{"compound": "Ta2VO6", "space_group": "P42/mnm", "system": "S substituting for O (site 2 of 2), 1 in 24", "method": "r²SCAN+D3(BJ)", "remark": "not the ground state", "ΔE_sub [eV]": 4.61}
{"compound": "α-La2O9W2", "system": "W-site K (5-fold site), substituted fraction x = 1/4", "method": "r²SCAN", "remark": "doubtful", "ΔE_sub [eV]": 12.81}